Compound & Case & Theory & Remark & Activation barrier (from the adsorbed state) [eV] & Transition-state energy (relative to the separated reactants) [eV] & Reverse barrier (from the adsorbed products) [eV] & Overall barrier (largest rise from any state to a later one, desorption included) [eV] \\
\hline
α-cristobalite SiO2(101) with 4.9 single silanols per nm² & reaction O-H* + Si2Cl6 → O-SiCl3* + SiHCl3 (first ligand exchange; SiCl3 = trichlorosilyl), 1.63 nm² cell & r²SCAN+rVV10 & this method missed its lab check on barriers; a higher saddle may lie on the way & 1.57 & 0.94 & 2.62 & 1.57 \\